| compound | case | functional | remark | result |
|---|---|---|---|---|
| gas-phase oxidative addition Pt(acac)2 + CH4 → PtH(acac)2(CH3) | acac: acetylacetonate | PBE0-D3(BJ)//ωB97X-D3(BJ) | the same calculation in ωB97M-V missed its lab check on activation energies | TS enthalpy at 298 K relative to separated reactants (singlet pathway, step 2 of 2) 154.2 kJ mol⁻¹ |
| the gas-phase protolysis PtF6 + HCl → PtClF5 + HF | - | PW6B95-D3(BJ)//ωB97X-D3(BJ) | the same calculation in ωB97M-V missed its lab check on activation energies; strong spin-orbit coupling is left out | enthalpy of the activated complex at 298 K relative to the separated-reactant asymptote (triplet route, elementary step 1 of 2) -19.3 kJ mol⁻¹ |
| gas-phase formation of PtH(CH2CHCH2) and AlH2(CH2CHCH2) from Pt(CH2CHCH2)2 and AlH3 via ligand exchange | - | PBE0-D3(BJ)//ωB97X-D3(BJ) | not checked against measurements; a lower saddle may exist | TS enthalpy at 298 K relative to separated reactants (singlet pathway, step 1 of 2) -63.2 kJ mol⁻¹ |
| gas-phase ligand exchange Ir(acac)(cod) + AlI3 → Ir(cod)I + Al(acac)I2 | acac: acetylacetonate, cod: 1,5-cyclooctadiene | PBE0-D3(BJ)//ωB97X-D3(BJ) | not checked against measurements | TS enthalpy at 298 K relative to separated reactants (singlet pathway, step 1 of 2) -75.0 kJ mol⁻¹ |